orthorhombic BaTi<sub>2</sub>Nb<sub>2</sub>O<sub>6</sub> (space group Cmmm), substitutional N on the O site (6-fold site), 1 in 18
functional: hybrid DFT (HSE06)
remark: doubtful: it includes the strain energy of another functional's geometry
substitution energy: 3.3 eV

rhombohedral Sc<sub>8</sub>C<sub>3</sub>O (space group R-3m), substitutional W on the Sc site (next to 3 C), 1 in 16
functional: PET-OMAD-S (machine-learned potential)
substitution energy: 0.5 eV

rhombohedral GaB<sub>4</sub>P<sub>5</sub> (space group R3m), substitutional Sn on the Ga site, 1 in 4
functional: DFT (r2SCAN)
substitution energy: 2.8 eV

monoclinic Ir<sub>2</sub>Ga (space group P2/m), substitutional Rh on the Ir site (next to 6 Ga and 7 Ir), 1 in 16
functional: DFT (PBEsol)
substitution energy: -0.5 eV

trigonal MgZn<sub>5</sub>S<sub>4</sub>Se<sub>2</sub> (space group P3m1), substitutional Cl on the Se site (next to 3 Mg and 1 Zn), 1 in 6
functional: vdW-DF2
remark: doubtful: it includes the strain energy of another functional's geometry
substitution energy: 0.0 eV

tetragonal CaZn<sub>11</sub> (space group I4<sub>1</sub>/amd), substitutional Mg on the Zn site (site 1 of 3), 1 in 22
functional: hybrid DFT (HSE06)
substitution energy: -0.3 eV

monoclinic Ti<sub>5</sub>Pt<sub>3</sub>Ni<sub>2</sub>Ge<sub>5</sub> (space group C2), substitutional Ga on the Ge site (site 1 of 3), 1 in 10
functional: DFT (PBEsol)
substitution energy: 0.8 eV

La2PtAl (space group R3m), Ga substituting for Al, 1 in 8
functional: PET-OMAD-S (machine-learned potential)
remark: doubtful: it relaxed to a cell whose proportions differ from the given one's by over 8%
substitution energy: -0.3 eV

hexagonal WC (space group P-6m2), substitutional Au on the W site, 1 in 18
functional: DFT (PBEsol)
substitution energy: 5.6 eV

rhombohedral HgIn<sub>4</sub>P<sub>4</sub>S (space group R3m), substitutional Ge on the In site (site 2 of 4), 1 in 16
functional: PET-OMAD-S (machine-learned potential)
substitution energy: 0.5 eV

orthorhombic Fe<sub>3</sub>Pt<sub>4</sub>Ni (space group Pmma), substitutional Mn on the Fe site (site 2 of 3), 1 in 12
functional: PET-OMat-S (machine-learned potential)
substitution energy: -0.2 eV

hexagonal CaYS<sub>2</sub> (space group P6<sub>3</sub>/mmc), substitutional Zr on the Ca site, 1 in 8
functional: mBEEF
remark: doubtful: it includes the strain energy of another functional's geometry
substitution energy: 2.1 eV

tetragonal Ni<sub>9</sub>Zn<sub>2</sub>Sb (space group P4/mmm), substitutional As on the Sb site, 1 in 4
functional: DFT (r2SCAN)
substitution energy: -0.2 eV

orthorhombic Tl<sub>2</sub>PdCl<sub>3</sub>Br (space group Amm2), substitutional Zn on the Tl site, 1 in 8
functional: r²SCAN+rVV10
substitution energy: 1.5 eV

rhombohedral Sc<sub>3</sub>MnS<sub>6</sub> (space group R3), substitutional Zr on the Sc site (site 1 of 3), 1 in 9
functional: SevenNet-0 (machine-learned potential)
substitution energy: 0.3 eV

trigonal Y<sub>2</sub>HfP<sub>3</sub> (space group P-3m1), substitutional Ti on the Y site, 1 in 8
functional: DFT (r2SCAN)
substitution energy: 2.1 eV